## CoAu4 in P-1
EAM (force field) results
volume per atom: 16 Å³ per atom

## InGa2N3 in I-4m2
CHGNet 0.3.0 (machine-learned potential) results
volume per atom: 13 Å³ per atom

## cubic Ta$_{6}$NiZn in Pm-3
DFT (PBE) results
volume per atom: 17 Å³ per atom

## tetragonal CsS$_{2}$ in I4/mmm
DFT-LDA results
volume per atom: 31 Å³ per atom